Simulation summary

MACE-MPA-0 (machine-learned potential) gives NiPbC [F-43m] a formation energy of 1.49 eV per atom.
PBEsol gives Sc2SbFeO6 [Cm] a formation energy of -2.26 eV per atom.
r2SCAN+rVV10 gives YSnPBr [R3m] (remark: doubtful: it includes the strain energy of another functional's geometry) a formation energy of -1.09 eV per atom.
rev-vdW-DF2 predicts that ordered PtS1.5Se0.5 [P3m1] has a formation energy of -0.44 eV per atom.
PBEsol+D3 predicts that Mg2CdZn3O6 [P3m1] has a formation energy of -1.95 eV per atom.
rev-vdW-DF2 predicts that HfSnS4 [P-3m1] has a formation energy of -1.13 eV per atom.
MACE-MPA-0 (machine-learned potential) predicts that yttrium niobate (YNbO4) [P2/c] (initial symmetry P2/c) has a formation energy of -3.27 eV per atom.
PBE gives ordered W0.5Mo0.5O3 [P4mm] (remark: doubtful: it includes the strain energy of another functional's geometry) a formation energy of -2.03 eV per atom.
rev-vdW-DF2 gives GeSiCSn [R3m] a formation energy of 0.20 eV per atom.
PBEsol gives VMoSe5 [I4mm] a formation energy of 0.00 eV per atom.
PBEsol predicts that MgZn3S4 [P3m1] has a formation energy of -0.95 eV per atom.
PBEsol predicts that NbRuNiSi2 [I-4m2] (remark: doubtful: it includes the strain energy of another functional's geometry) has a formation energy of -0.52 eV per atom.
PBEsol gives Ni5Al3 [Cmmm] a formation energy of -0.58 eV per atom.
SevenNet-l3i5 (machine-learned potential) predicts that zinc telluride (ZnTe) [P63mc] (P63mc configuration 1 prior to optimization) has a formation energy of -0.48 eV per atom. As measured, ZnTe (F-43m) has a formation enthalpy of -117.57 kJ/mol.
PBE predicts that IrRhAl2 [P4/mmm] has a formation energy of -1.01 eV per atom.
r2SCAN+D3(BJ) predicts that patronite vanadium tetrasulfide [C2/c] has a formation energy of -0.71 eV per atom.
PBE gives ordered Sn0.25Si0.25Ge0.5 [P2] a formation energy of 0.28 eV per atom.
r²SCAN gives ScBAlN3 [P3m1] a formation energy of -1.08 eV per atom.
PET-MAD-S 1.6 (machine-learned potential) gives ordered Sr0.5Ba0.5F2 [P4/mmm] a formation energy of -4.23 eV per atom.
PBEsol gives ZrSi2N4 [I-42d] (remark: doubtful: it includes the strain energy of another functional's geometry) a formation energy of -1.44 eV per atom.
SevenNet-l3i5 (machine-learned potential) predicts that HgPbO3 [R32] has a formation energy of -0.57 eV per atom.
PBE+U gives Li3Ti4Cr2O13 [C2/m] a formation energy of -2.84 eV per atom.
MACE-MPA-0 (machine-learned potential) gives ordered GeZr0.5Hf0.5O3 [Amm2] a formation energy of -2.50 eV per atom.
PBEsol predicts that Cd6TeS2Se3 [C2] has a formation energy of -0.54 eV per atom.
PBEsol gives RhCu [P-6m2] a formation energy of 0.11 eV per atom.
PBEsol gives B3PAsSb [P3m1] a formation energy of 0.08 eV per atom.
MACE-MPA-0 (machine-learned potential) gives ordered Ge0.5Si0.5O2 [P-6m2] a formation energy of -2.33 eV per atom.
LDA gives ReSSe [P63mc] a formation energy of -0.30 eV per atom.
r²SCAN predicts that MgSnO2 [P4mm] (remark: doubtful: it includes the strain energy of another functional's geometry) has a formation energy of -1.95 eV per atom.
PBEsol predicts that Co3PtNi8 [C2/m] has a formation energy of 0.00 eV per atom.
MACE-MPA-0 (machine-learned potential) gives Zr2CrN [P63/mmc] a formation energy of -0.59 eV per atom.
r2SCAN+D3(BJ) gives ScB5N6 [P-62m] a formation energy of -1.13 eV per atom.